1. TiTaGaC (titanium tantalum gallium carbide) [P-3m1], +1.5% biaxial strain parallel to (0001): HSE06 density of states within about 0.2 eV of the Fermi level 0.261 states/eV per atom, energy relative to the unstrained cell 7.820 meV/atom, mean in-plane stress, positive in tension 5.571 GPa
2. Nb4AlSiN2 [P-6m2]: PBEsol+DMFT largest lasting moment of a d shell in the paramagnet 0.094 μB, largest instantaneous moment of a d shell 1.693 μB, mass enhancement of the quasiparticles 1.092
3. KInO2 (potassium indium oxide) [P-3m1]: SevenNet-0 (machine-learned potential) shear modulus (Hill average) 37.43 GPa, Young's modulus (Hill average) 97.82 GPa, elastic constant C11 170.6 GPa, elastic constant C12 68.33 GPa, elastic constant C13 27.18 GPa, elastic constant C33 175.2 GPa
4. SrPdGe3 (strontium palladium germanide) [I4mm], under 5 GPa pressure: SevenNet-0 (machine-learned potential) volume 20.0 Å³/atom
5. Hg5Se2Te3 [R3m]: LDA bulk modulus 49 GPa
6. MgCo3Mn6O16 (magnesium cobalt manganese oxide) [P3m1]: GGA-PBEsol (remark: not the ground state; doubtful) density 5.069 g/cm³, lattice constant a 5.703 Å, lattice constant c 9.149 Å, mean distance from Co to its 4 nearest neighbours 1.924 Å
7. RuCoAl intermetallic [Cmcm], -0.8% biaxial strain parallel to (001): r²SCAN lattice constant a 4.183 Å, lattice constant b 8.629 Å, lattice constant c 4.244 Å, density 8.109 g/cm³, mean distance to the nearest neighbour 2.475 Å, shortest distance from Co to its first shell of neighbours 2.465 Å
8. Sr2Ca2Mg2P2BiSb [Cm]: r2SCAN+D3(BJ)-ATM+SOC volume 28.5 Å³/atom
9. Ga4AlN4P [R3m]: TPSS theoretical band gap 0.00 eV
10. RbLiGa2S4 (rubidium lithium gallium sulfide) [I-4], under biaxial strain of +3% in the (100) plane, other dimensions fixed: GGA-PBEsol (remark: without LO-TO splitting) highest zone-center phonon 349 cm-1
11. CuAu-type copper indium diselenide: GGA-PBEsol formation energy -0.40 eV/atom [experiment: CuInSe2 (I-42d): formation enthalpy -200 kJ/mol]
12. In3GaTe10 [Cm]: PET-MAD-S 1.6+D3(BJ) (machine-learned potential) shear modulus (Hill average) 10.57 GPa, Young's modulus (Hill average) 26.84 GPa, highest zone-centre vibration of the computed cell 233.1 cm⁻¹, Poisson's ratio (Hill average) 0.270